[HSE06 hybrid DFT] O vacancy near an interface of the HfO₂/SiO₂/Si(110) stack, Si(110)/a-SiO₂ interface 1, upper Si face, 0.2 Å inside the SiO₂, site with 2 nearest-neighbor Si (remark: one site in one model; a metastable level; not converged with the cell's size; this method missed its lab check): E(+2/+1) − EV, with EV of Si = 0.20 eV, EC − Et (+2/+1, Si) = 0.93 eV, (+2/+1) charge transition level above the a-SiO₂ VBM = 3.74 eV, energy from the +2/+1 transition level up to the amorphous SiO₂ CBM = 3.73 eV, (+2/+1) charge transition level above the a-HfO₂ VBM = 3.05 eV, energy from the +2/+1 transition level up to the amorphous HfO₂ CBM = 2.50 eV
[optB88-vdW//rev-vdW-DF2] CHOH on I-precovered Mo(110) (5.3 I/nm²), supercell area of 1.12 nm² (remark: the same calculation in rev-vdW-DF2 missed its lab check on clean surfaces; an adsorbed state may be short-lived): ΔE_ads relative to the clean surface (positive = weaker adsorption) = 0.69 eV
[r2SCAN ΔSCF on HSE06 geometries] bilayer model 2 of a-SiO₂ on top of a-InGaZnO₄, O atom (bonded to 1 H at 0.97 Å and 1 Si at 1.58 Å with an angle of 128°; bonded to the added H; 4.2 Å into the amorphous SiO2 from the interface) at an O vacancy with added H (charge +3; 4.6 Å into the amorphous SiO2 from the interface) in a stack (remark: atoms' shifts narrowly missed their lab check; one small model of the interface; includes a wider rearrangement of the stack; atoms move off their sites; the passivant doesn't stay bonded at the defect): O 1s chemical shift relative to the same atom in the absence of the defect = 1.80 eV
[r2SCAN+rVV10] SiH2(NEt2)2 adsorbed on bare InP(110), coverage 0.51 per nm², intact: energy cost of deforming the surface to its adsorbed geometry = 0.26 eV, adsorbate deformation energy = 0.35 eV, adsorbate-surface interaction energy E_int at the adsorbed geometry = -1.84 eV, E_ads,nl (nonlocal dispersion part of the adsorption energy) = -0.62 eV
[r2SCAN+rVV10] clean (110) face of GeO₂ in the tetragonal rutile structure, etch step *OH + *OH → *O + H2O(g) (H2O forming from OH and a neighbouring OH; once the site has reacted with 2 HCl), cell area 1.07 nm² (remark: sensitive to the slab's thickness; the initial surface may have a lower form): zero-point energy change from initial to transition state = -0.14 eV, ΔZPE (separated products minus reactants) = -0.14 eV
[r2SCAN on HSE06 geometries] beta-silicon nitride, niobium replacing silicon, charge 0, spin 1/2, about Cs symmetry, nucleus: Si with 4 N at 1.69 to 1.74 Å, 3.03 Å from the atom with the most spin, mean of 2 alike: local spin population from Voronoi analysis = 0.011 electrons
[B2GP-PLYP-D3(BJ)//ωB97X-D3(BJ)] gas-phase dissociative electron attachment e⁻ + CrO2(OiPr)2 → CrO(OiPr)2⁻ + O (remark: not checked against measurements; the double hybrid and the other functionals disagree): thermodynamic threshold energy at 0 K = 4.88 eV
[PBEsol ΔSCF on r2SCAN+rVV10 geometries] hydroxyl-covered monoclinic HfO₂(1̄11) with OH densities of 2.3 nm⁻² (terminal) and 2.3 nm⁻² (bridging), O atom (in Br2HHfO; bonded to H and Hf, and to Hf of the surface) of the adsorbed product of the step O-HfBr3* + H2O → O-HfBr2(OH)* + HBr (earlier: HfBr4 binds at O-H and loses Br as HBr), coverage = 0.76/nm2 (remark: not checked against measurements; the product may have lower forms): O 1s CLS relative to O coordinated to 2 H in an isolated H₂O molecule = -3.13 eV
[HSE06 hybrid DFT] 4H-silicon carbide, pair made of a carbon-on-silicon antisite defect and magnesium replacing silicon, 4H polytype, charge +1, spin 3/2, on the hexagonal site of Si and the quasi-cubic site of Si, about Cs symmetry, nucleus: Mg with 4 C at 2.13 to 2.24 Å, part of the defect, 3.02 Å from the atom with the most spin (remark: the isotropic part lacks core polarization): ²⁵Mg isotropic hyperfine coupling constant = 8.78 MHz, b(²⁵Mg) = (A∥ − a)/2 = 0.92 MHz
[DD-PBE0 on HSE06 geometries] aluminum nitride (AlN), pair made of oxygen replacing nitrogen and zirconium replacing aluminum, charge -1, spin 1/2, about Cs symmetry, nucleus: Al with 4 N at 1.87 to 1.89 Å, 2.95 Å from the atom with the most spin, mean of 2 alike: local spin population from Voronoi analysis = 0.030 electrons
[rev-vdW-DF2] Al/Co-terminated CoAl(110) with one Co atom 2.1 Å below the surface replaced by Sc (remark: this method missed its lab check on pure metals; run without spin, though it may be magnetic): E_sub (Sc from Sc(s), Co to FM Co(s)) = 0.84 eV, segregation energy ΔE_seg referenced to a like site 4.1 Å beneath the surface (negative values favour this site) = -1.25 eV
[r2SCAN-D4/SMD//B3LYP-D4 with no outer waters and a literature proton hydration energy] the aqueous equilibrium [Ba(C2HO4)(H2O)7]⁺ + H2O ⇌ [Ba(C2O4)(H2O)8] + H⁺, ligand, in any protonation state: oxalate (remark: the same calculation in ωB97M-V/SMD missed its lab check; the method's mean absolute error on like measurements is 4.0 log units): ionisation constant pKa at 25 °C = 7.7
[r2SCAN+rVV10] clean InAs(111)B-2×2, reaction As4(g) → As4* (adsorption of a growth species), 1.92 nm² cell (remark: not checked against measurements): adsorption energy Ead (more negative means stronger binding) = -0.55 eV
[r2SCAN + T-matrix] zinc(II) selenide (ZnSe), zinc monovacancy (V_Zn), charge state -2 (remark: not checked against measurements; the defect's scattering is probably a little low; a charged defect's resonance can depend on the cell's size; a lower structure may have been missed; this charge state may not be the stable one): f_res,min from the phonon scattering phase shifts, sharp or broad resonance = 3.0 THz
[PBEsol ΔSCF on r2SCAN+rVV10 geometries] bare (111)-oriented rhodium surface, Cl atom (bonded to W, and to 2 Rh of the surface; Cl-W 2.89 Å, Cl-surface Rh 2.43 to 2.45 Å) of intact adsorbed WOCl4, coverage = 1.01/nm2 (remark: not checked against measurements; partly dissociated, with a bond stretched by over 18%; at best metastable, as a reacted form is lower): ΔBE(Cl 2p3/2) vs. Cl bonded to W in WOCl₄(g) (adsorbate-free surface work function Φ added) = -2.24 eV
[optB88-vdW//rev-vdW-DF2] AlCpCl adsorbed on Al/Cu-terminated θ-CuAl2(101) (remark: the same calculation in rev-vdW-DF2 missed its lab check): formation energy relative to Al(s), CH₄(g), HCl(g) and H₂(g) = 3.37 eV
[rev-vdW-DF2] trilayer MoS₂/MoS₂/WS₂ (AbA/CaC/AbA, bottom layer first), anion positions in capital letters, lowest plane first, strained to remove the lattice mismatch (remark: not checked against measurements; this method probably binds layers somewhat too strongly): binding energy per pair of adjacent layers = 22.56 meV Å⁻²
[ωB97M-V//r2SCAN+rVV10] six-coordinated surface site of ScF₃(100), reaction Sc(NMe2)* + 2 F* → Sc vacancy + ScF2(NMe2)(g) at a top Sc atom (originally bonded to 6 F), 1.62 nm² supercell (remark: not checked against measurements; includes a rearrangement of the surface; the vacancy's form may be peculiar to r2SCAN+rVV10): energy required for desorption of the etch product = 4.79 eV
[harmonic transition-state theory on r2SCAN+rVV10//rev-vdW-DF2] COOH* → CO* + OH* on the Si/Ti-terminated C54-TiSi₂(131) surface, indexed with a < b < c (remark: the same calculation in rev-vdW-DF2 missed its lab check on barriers): decadic logarithm of the forward rate coefficient in s⁻¹ at 200 °C = 8.5, decadic logarithm of the forward rate coefficient in s⁻¹ at 300 °C = 9.4, decadic logarithm of the forward rate coefficient in s⁻¹ at 400 °C = 10.1, log10 of the reverse rate constant in s⁻¹ at 300 °C, per site at unit coverages = -3.4
[r2SCAN+rVV10//rev-vdW-DF2] Co(acac)3 adsorbed on Si-terminated CoSi2(111) precovered with 2.0 acac per nm², 1.49 nm² cell, acac: acetylacetonate (remark: the same calculation in rev-vdW-DF2 missed its lab check on clean surfaces): adsorption energy, with more negative values meaning stronger binding = -1.00 eV
[PBEsol on r2SCAN geometries] Mo3Al (Pm-3n), K migration by the vacancy mechanism, on Mo's site, paired with a vacancy of Mo (remark: not checked against measurements; activation energies built on it missed their lab check): Em along [010] = 4.69 eV, upper bound on the barrier to 3D long-range migration, Em = 5.26 eV, energy of the highest solute–vacancy exchange transition state above the lowest-energy solute–vacancy pair = 4.69 eV
[r2SCAN meta-GGA] Mg-doped Σ7 (321)[1̄11] symmetric tilt grain boundary in fcc Ir, areal solute density 1/0.83 nm⁻² (remark: only its sign was checked against measurements): solute-induced change in the work of separation per solute atom in the Rice-Wang model, solute staying where cleavage leaves it (negative = embrittling) = -0.21 eV, Δ(2γ_int), solute left at its as-cleaved site = -0.04 J/m^2
[r2SCAN meta-GGA] ruthenium(IV) oxide (RuO₂) (P4₂/mnm), one He atom captured by the Ru monovacancy, He adjacent to 6 O (remark: run without spin, though r2SCAN would give the crystal moments; rough, from a coarse k-mesh): Ω_rel = 3.1 Å³
[HSE06 hybrid DFT] h-boron nitride, pair made of aluminum replacing boron and a boron-on-nitrogen antisite defect, at the measured lattice, charge -1, spin 1/2, about Cs symmetry, nucleus: B with 3 N at 1.53 to 1.59 Å and 1 B at 1.82 Å, 1.82 Å from the atom with the most spin (remark: in a test radical the isotropic part was over 25% off the all-electron value): smallest-magnitude ¹¹B A-tensor principal component = -8.44 MHz, middle ¹¹B hyperfine tensor eigenvalue (ordered by magnitude) = -14.7 MHz, ¹¹B hyperfine tensor eigenvalue of largest magnitude = -15.1 MHz, core-polarization correction to the ¹¹B Fermi-contact hyperfine coupling = 0.80 MHz
[harmonic transition-state theory on optB88-vdW//rev-vdW-DF2] reaction Mo((CH3)3CN)2(N(CH3)2)2* → Mo((CH3)3CN)2(N(CH3)2)* + N(CH3)2* on Si-terminated tetragonal MoSi2(112) precovered with 1.8 (CH3)3CN per nm², supercell area of 1.65 nm² (remark: the same calculation in rev-vdW-DF2 missed its lab check on clean surfaces' barriers; the surface itself rearranges; the barrier may be far too high, as the path may not begin at the reactant's lowest pose; the layer rearranges into a higher form than its reference, and a lower one may exist; may be too fast, as any rise to the separated fragments isn't counted): decadic logarithm of the forward rate coefficient in s⁻¹ at 200 °C = 2.5, decadic logarithm of the forward rate coefficient in s⁻¹ at 300 °C = 4.4, decadic logarithm of the forward rate coefficient in s⁻¹ at 400 °C = 5.7
[r2SCAN meta-GGA] a-InGaZnO (In:Ga:Zn = 1:1:2), O atom (bonded to 1 In and 2 Zn; 3.04 Å from the defect) at interstitial H (charge +1; as a hydroxyl; nearest metals Ga at 2.5 Å, In at 2.6 Å, In at 2.7 Å, Ga at 2.9 Å and Zn at 3.0 Å) (remark: not checked against measurements; a learned potential made the glass; without the cell's charged background, about 0.2 eV higher per unit of positive charge; with the core hole its sign may differ): initial-state O 1s core-level binding energy shift relative to the O average in the defect-free film = -0.51 eV, initial-state contribution to the O 1s binding energy shift, referenced to the same atom with no defect present = -0.01 eV
[r2SCAN on HSE06 geometries] A-type lanthana, pair made of nitrogen replacing oxygen and silicon replacing lanthanum, charge -1, spin 1/2, on the O site with 4 La at a mean 2.39 Å, about C1 symmetry, nucleus: La with 7 O at 2.32 to 2.74 Å, 6.71 Å from the atom with the most spin (remark: this charge is never the stable one; the cell is far too small for this state; the isotropic part lacks core polarization): isotropic HFCC for lanthanum-139 = 21.7 MHz, anisotropic HF constant b of ¹³⁹La (defined by A∥ = a + 2b) = -0.41 MHz
[r2SCAN-D4//ωB97X-D3(BJ)] reaction of SiBr₄ with (CH₃)₂NNH₂ to form SiBr₃NHN(CH₃)₂ and HBr in the gas phase (remark: the same calculation in ωB97M-V missed its lab check on activation energies; part of the path wasn't followed, so the barrier may be higher): enthalpy of activation at 298 K (singlet pathway, from separated reactants) = 46.8 kJ/mol
[rev-vdW-DF2] *CH₃N(CH₂)CH₂CH₂N → *CH₂N(CH₂)CH₂CH₂N + *H on Ni₂Al₃(101̄1) (Al-terminated): dTS(C-H), breaking bond = 1.56 angstrom, magnitude of the imaginary frequency at the transition state in the rigid-slab approximation = 1383 cm-1, Q_ads^TS (Bader, net) = -3.41 e, ZPE correction to Ea,fwd = -0.22 eV
[r2SCAN+rVV10 with HSE06 band edges] monoclinic As2Se3 (P21/c), Re on As's site, on the 4e site with 3 Se neighbours at a mean 2.43 Å, with chemical potentials relative to the elements of 0 eV for Re and 0 eV for As (remark: a lower state may be missing; not checked against measurements): formation energy E_f of the defect with charge +3 for a Fermi level at the top of the valence band = 1.17 eV, formation energy E_f of the defect with charge +2 for a Fermi level at the top of the valence band = 1.17 eV, formation energy E_f of the defect with charge +1 for a Fermi level at the top of the valence band = 1.46 eV, formation energy E_f of the defect with charge 0 for a Fermi level at the top of the valence band = 2.14 eV, formation energy E_f of the defect with charge -1 for a Fermi level at the top of the valence band = 3.40 eV, formation energy E_f of the defect with charge -2 for a Fermi level at the top of the valence band = 5.31 eV
[LAK on r2SCAN geometries] a-InGaZnO (In:Ga:Zn = 1:4:1), Ga atom (bonded to 4 O; 3.93 Å from the defect) at interstitial H (charge +1; as a hydroxyl; nearest metals Ga at 2.4 Å, Ga at 2.4 Å, Zn at 2.4 Å, Ga at 2.8 Å and Zn at 3.1 Å) (remark: such values missed their lab check; a learned potential made the glass): NQCC C_Q for Ga-71 = 15.9 MHz
[DFT (PBEsol)] amorphous SiO2 with 4.1 OH per nm², band of the antisymmetric C-H stretch of CH3 bonded to N (the higher in wavenumber of 2 such; one mode per cell) at the reacting site after the step O-H* + (O)2Hf(NEtMe)2* → (O)3Hf(NEtMe)* + HNEtMe (earlier: Hf(NEtMe)4 binds at O-H and loses NEtMe as HNEtMe, then the grafted group loses NEtMe as HNEtMe to another O-H), 1.5 nm² cell (remark: one small patch, and a learned potential made the glass; the product may have lower forms): average interatomic distance in the bonds that stretch = 1.103 angstrom